DFT results

Within r²SCAN, Sc₃Co₂Ga in P4/mmm, no. 123 (-1.2% uniaxial strain along [001]) is found to have a magnetization M of 0.19 μ_B/atom. TiCuCoAl in F-43m, no. 216 (on the lattice of TiIrCoAl) was studied in WC, where its magnetization M equals 0.00 μ_B/atom.